DFT results

initially unpassivated RuAl(110) with chlorine adsorbed to an areal density of 1.0 atoms/nm², 1.00 nm² surface cell
functional: r2SCAN+rVV10
remark: from a provisional projection; r2SCAN+rVV10's magnetism here may be an artefact
mean Cl-Ru ICOHP (added Cl bonded to 1 Al and 2 Ru): -1.66 eV
mean Cl-Ru bond order ICOBI (added Cl bonded to 1 Al and 2 Ru): 0.25
mean Cl-Al ICOHP (added Cl bonded to 1 Al and 2 Ru): -3.78 eV
mean Cl-Al bond order ICOBI (added Cl bonded to 1 Al and 2 Ru): 0.45